Computed values

Within LDA, 2L α-In2Se3 (tetrahedral sides inward, AcBbA/BcCaB → AcBbA/CaAbC sliding) (under -4% biaxial strain, stacking listed bottom to top, anions in uppercase) (remark: not checked against measurements; a layer's own planes slip at some shifts, so it may keep its form only by symmetry; a change to the β form may be easier than sliding) is found to have a sliding energy barrier of 16.08 meV per unit cell and a sliding energy barrier per unit area of 1.271 meV/Å².